{"formula": "theta-Al2O3", "case": "Si_Al–Si_Al center, charge +1, spin 1/2, on the Al site with 4 O at a mean 1.77 Å and the Al site with 4 O at a mean 1.77 Å, about Cs symmetry, nucleus: O with 2 Si at 1.73 Å and 1 Al at 1.88 Å, 1.73 Å from the atom with the most spin", "xc": "PBEsol on HSE06 geometries", "remark": "this charge is never the stable one", "¹⁷O hyperfine coupling (Axx + Ayy + Azz)/3 [MHz]": -169, "¹⁷O dipolar hyperfine coupling T (A∥ = a_iso + 2T) [MHz]": -17.4, "¹⁷O quadrupole coupling constant [MHz]": 4.75, "integrated spin magnetization in the atom's Voronoi volume [electrons]": 0.121}
{"formula": "monoclinic HfO2", "sg": "P21/c", "case": "Lu on Hf's site next to W on Hf's site, charge 0, spin 1/2, about C1 symmetry, nucleus: O with 1 W at 2.12 Å and 3 Hf at 2.17 to 2.27 Å, 2.12 Å from the atom with the most spin", "xc": "HSE06", "¹⁷O hyperfine coupling (Axx + Ayy + Azz)/3 [MHz]": -0.32, "¹⁷O dipolar hyperfine coupling T (A∥ = a_iso + 2T) [MHz]": -4.93, "¹⁷O quadrupole coupling constant [MHz]": -2.42, "EFG asymmetry parameter η": 0.22, "integrated spin magnetization in the atom's Voronoi volume [electrons]": 0.037, "p-projected spin magnetization within the atom's PAW sphere [electrons]": 0.012}
{"formula": "beta-Ga2O3", "sg": "C2/m, No. 12", "case": "Ti_Ga–O_i center, charge 0, spin 1/2, on the Ga site with 6 O at a mean 2.00 Å, about C1 symmetry, nucleus: O with 3 Ga at 1.84 to 1.93 Å, 2.24 Å from the atom with the most spin", "xc": "DD-PBE0 on HSE06 geometries", "remark": "this charge is never the stable one", "¹⁷O hyperfine coupling (Axx + Ayy + Azz)/3 [MHz]": -32.0, "¹⁷O dipolar hyperfine coupling T (A∥ = a_iso + 2T) [MHz]": -16.0, "¹⁷O quadrupole coupling constant [MHz]": 5.24, "integrated spin magnetization in the atom's Voronoi volume [electrons]": 0.087}
{"formula": "rutile GeO2", "case": "point defect Ru_Ge, charge +1, spin 3/2, about D2h symmetry, nucleus: O with 2 Ge at 1.90 to 1.95 Å and 1 Ru at 1.91 Å, 1.91 Å from the atom with the most spin, mean of 4 alike", "xc": "PBEsol on HSE06 geometries", "remark": "not a gapped ground state in this method", "¹⁷O hyperfine coupling (Axx + Ayy + Azz)/3 [MHz]": -2.11, "¹⁷O dipolar hyperfine coupling T (A∥ = a_iso + 2T) [MHz]": -6.39, "¹⁷O quadrupole coupling constant [MHz]": 5.96, "integrated spin magnetization in the atom's Voronoi volume [electrons]": 0.165}
{"formula": "monoclinic ZrO2", "sg": "P21/c, No. 14", "case": "C_O–Mg_Zr center, charge +1, spin 1/2, on the O site with 3 Zr at a mean 2.09 Å, about C1 symmetry, nucleus: O with 4 Zr at 2.14 to 2.33 Å, 2.62 Å from the atom with the most spin", "xc": "HSE06", "remark": "this charge is never the stable one", "¹⁷O hyperfine coupling (Axx + Ayy + Azz)/3 [MHz]": -9.05, "¹⁷O dipolar hyperfine coupling T (A∥ = a_iso + 2T) [MHz]": -1.95, "¹⁷O quadrupole coupling constant [MHz]": -0.96, "EFG asymmetry parameter η": 0.63, "integrated spin magnetization in the atom's Voronoi volume [electrons]": 0.017, "Ns↑ − Ns↓ in the atom's PAW sphere [electrons]": 0.001}
{"formula": "rutile TiO2", "sg": "P42/mnm", "case": "Zn on Ti's site, charge -1, spin 1/2, about Cs symmetry, nucleus: O with 3 Ti at 1.93 to 1.98 Å, 2.68 Å from the atom with the most spin, mean of 2 alike", "xc": "PBEsol on HSE06 geometries", "remark": "this charge is never the stable one", "¹⁷O hyperfine coupling (Axx + Ayy + Azz)/3 [MHz]": -2.81, "¹⁷O dipolar hyperfine coupling T (A∥ = a_iso + 2T) [MHz]": -6.62, "¹⁷O quadrupole coupling constant [MHz]": 1.04, "integrated spin magnetization in the atom's Voronoi volume [electrons]": 0.041}
{"formula": "HfSiO4", "sg": "I41/amd, No. 141", "case": "P_Si–Ti_Hf center, charge 0, spin 1/2, about C2v symmetry, nucleus: O with 1 Si at 1.63 Å, 1 Ti at 2.10 Å and 1 Hf at 2.25 Å, 2.1 Å from the atom with the most spin, mean of 2 alike", "xc": "PBEsol on HSE06 geometries", "¹⁷O hyperfine coupling (Axx + Ayy + Azz)/3 [MHz]": 5.06, "¹⁷O dipolar hyperfine coupling T (A∥ = a_iso + 2T) [MHz]": -0.16, "¹⁷O quadrupole coupling constant [MHz]": -3.00, "integrated spin magnetization in the atom's Voronoi volume [electrons]": -0.003}
{"formula": "α-quartz SiO2", "case": "S_O–Sn_Si center, charge +1, spin 1/2, about C1 symmetry, nucleus: O with 2 Si at 1.58 to 1.63 Å, 3.01 Å from the atom with the most spin", "xc": "HSE06", "¹⁷O hyperfine coupling (Axx + Ayy + Azz)/3 [MHz]": -2.25, "¹⁷O dipolar hyperfine coupling T (A∥ = a_iso + 2T) [MHz]": -5.13, "¹⁷O quadrupole coupling constant [MHz]": -5.34, "EFG asymmetry parameter η": 0.31, "integrated spin magnetization in the atom's Voronoi volume [electrons]": 0.028, "Ns↑ − Ns↓ in the atom's PAW sphere [electrons]": 0.001}